{"formula": "Mg2Nb2O7", "sg": "P-1", "case": "neutral Mg-on-Nb antisite (6-fold site), 44-atom cell", "xc": "HSE06", "computed largest gap near E_F [eV]": 2.263, "computed HOMO-LUMO energy gap ΔE_HL [eV]": 2.263, "total magnetization of the cell [Bohr magnetons]": 3, "maximum spin magnetic moment on a single atom [Bohr magnetons]": 1.362}